DFT results

compound	space group	case	functional	remark	result	experimental value
Cs2KSc3Te6	#12	-	TASK	doubtful	electron effective mass 0.79 m_e	-
PbCdSn2Se4	#10	-	PET-OMAD-S (machine-learned potential)	-	heat of formation -0.46 eV/atom	-
LaPd2Au2Ag	#44	-	BEEF-vdW	-	density of states within about 0.4 eV of the Fermi energy 0.285 states/eV per atom	-
CoPd3	#139	-	HSE06	-	theoretical band gap Eg 0.00 eV	-
W2O2I3Br5	#1	-	rVV10	doubtful: the cell and its end members may not have kept one structure	mixing enthalpy with respect to I4 WOBr4 and I4 WOI4 3.611 meV atom⁻¹	-
B2 YAl	-	-	r2SCAN+SOC	-	density of states within about 0.4 eV of the Fermi energy 0.391 states/eV per atom	-
FeIn	#191	-	PBEsol	-	heat of formation 0.10 eV/atom	-
Ba2LiAgP2	#12	-	PBEsol	-	average volume per atom 24.8 Å³ per atom	-
Zr5VAu2	#115	-	PBEsol+DMFT	not the ground state	largest lasting magnetic moment of any d shell in the paramagnetic regime 1.691 μ_B; maximum instantaneous local moment of a d shell 2.514 μ_B; effective mass enhancement 1.964	-
BaC2 (barium carbide)	#15	-	r2SCANh+SOC	-	theoretical band gap Eg 3.06 eV	-
MgScPdCu	#216	-	PBEsol	-	bulk modulus K 101 GPa	-
2H-NbSe2	P63/mmc	+3% shear strain between [1-100] and [0001]	r2SCAN+D3(BJ)	-	density of states within about 0.2 eV of the Fermi energy 0.926 states/eV per atom; elastic strain energy 0.454 meV atom⁻¹; shear stress component 0.207 GPa	-
Rh3NiAl4	#123	-	LAK	-	heat of formation -0.99 eV/atom	-
Cs4BaSr3Bi4	#121	-1.6% biaxial strain parallel to (001)	HSE06	-	lowest Γ-point phonon frequency excluding acoustic modes (imaginary reported as negative) 26.23 cm⁻¹	-
In6NP2As3	#156	+2% biaxial strain parallel to (0001)	LC-ωPBE	-	average volume per atom 24.5 Å³ per atom	-
Al2O3	P63/mmc	-	RPA@r2SCAN	-	heat of formation -3.31 eV/atom	Al2O3 (phase not stated): formation enthalpy -1676 kJ/mol (298.15 K)
Ta3NbV2C6	P3m1	-	PET-OMAD-S (machine-learned potential)	-	lowest Γ-point phonon frequency excluding acoustic modes (imaginary reported as negative) 68.42 cm⁻¹	-
ZnAl2Se4 (zinc aluminum selenide)	#111	+1.5% [110] uniaxial strain, lateral dimensions fixed	PBEsol+U	-	εs 9.5	-
HgZn3Se2Te2	#156	-	r²SCAN	-	cell parameter a 4.231 Å; length of lattice vector c 14.05 Å; calculated density 6.175 g/cm³; mean nearest-neighbour distance 2.564 Å; min. Te–1NN distance 2.616 Å; longest Te–X distance (X = first-shell neighbor) 2.769 Å	-
Mg3HgS2SeTe	#8	-	HSE06	doubtful	hole effective mass mh* harmonically averaged over directions 0.650 m_e	-
BaO4Br2	Ccce	-	PBEsol	-	direction-averaged optical dielectric constant 3.516; directionally averaged long-wavelength refractive index 1.875	-
Cs2KInI4	#10	-	r²SCAN	-	calculated density 3.783 g/cm³; mean nearest-neighbour distance 3.638 Å; cell parameter a 9.064 Å; b 5.223 Å; length of lattice vector c 9.109 Å; conventional unit cell angle β 109.3 deg	-
Cs3Ag2Cl	#123	-	PBEsol	without LO-TO splitting	highest optical phonon frequency at Γ 111 cm⁻¹	-
TaO (tantalum monoxide)	#129	-	PBEsol	-	density of states within about 0.2 eV of the Fermi energy 0.600 states/eV per atom; ⟨vF⟩ 4.282 10⁵ m/s	-